K3SmEr2O6 (C2/m) by r²SCAN (remark: 4f levels left out) → energy above hull (E_hull) 5 meV atom⁻¹, crystallographic density D_x 6.02 g/cm³
YNiGaAl3 (Cmcm) by r²SCAN → Y 4d partial density of states at the Fermi level per eV per Y atom 0.55, Ni 3d partial density of states at the Fermi level per eV per Ni atom 0.26, Ga 4s partial density of states at the Fermi level per eV per Ga atom 0.054, Ga 4p partial density of states at the Fermi level per eV per Ga atom 0.28, Al 3p partial density of states at the Fermi level per eV per Al atom 0.21
Ba2Pt4ZnIn3 (P-4m2) by r²SCAN → DOS at E_F with SOC 0.50 per eV per atom
AgVTeO6 (P-31c) by r²SCAN → mean Bader atomic volume of silver 17.7 Å³, mean Bader atomic volume of vanadium 6.3 Å³, mean Bader atomic volume of tellurium 8.8 Å³, mean Bader atomic volume of oxygen 13.4 Å³
Ga2ThBr6 (Pnnm) by HSE → calculated minimum direct energy gap 3.67 eV, calculated E_gap with SO coupling 3.52 eV, calculated direct band gap with SOC 3.57 eV
YFeAl2 (Cmcm) by r²SCAN → real part ε_1 of the complex permittivity for 633 nm light 0.30, imaginary part of the dielectric function at 633 nm 20
Ca2VIr3 (P63/mmc) by r²SCAN → Ca 3d partial density of states at the Fermi level per eV per Ca atom 0.19, V 3d partial density of states at the Fermi level per eV per V atom 1.31, Ir 5d partial density of states at the Fermi level per eV per Ir atom 0.46
EuMg2OsH8 (P-3m1) by r²SCAN → Os–H nearest-neighbor distance 1.69 Å, Mg–H nearest-neighbor distance 1.92 Å, Eu–H nearest-neighbor distance 2.62 Å